Formula, Symmetry, System, Theory, Remark, Zirconium-91 principal hyperfine coupling (smallest in magnitude) [MHz], Intermediate-magnitude principal value of the ⁹¹Zr hyperfine tensor [MHz], ⁹¹Zr hyperfine interaction tensor eigenvalue of greatest magnitude [MHz]
monoclinic ZrO2, P21/c, "vacancy of Zr, charge -3, spin 1/2, about C1 symmetry, nucleus: Zr with 7 O at 1.96 to 2.32 Å, 4.68 Å from the atom with the most spin", HSE06, this charge is never the stable one; the isotropic part is numerically unsure by about 3 MHz; the isotropic part lacks core polarization, -1.16, -1.20, -2.15